formula & symmetry & case & method & remark & formation energy [eV] \\
\hline
Cs$_{2}$Sr$_{2}$PAs & P4mm, no. 99 & P$_{\mathrm{As}}^{×}$, 24-atom cell, μ$_{i}$ = μ$_{i}$(pure element) & LDA & doubtful: it includes the strain energy of another functional's geometry & 0.3 \\
Au$_{4}$In$_{2}$Sb & P2$_{1}$/m, no. 11 & V$_{\mathrm{In}}^{×}$ (8-fold site), 28-atom cell, μ$_{i}$ = μ$_{i}$(pure element) & PET-MAD-S 1.6 (machine-learned potential) & - & 1.2 \\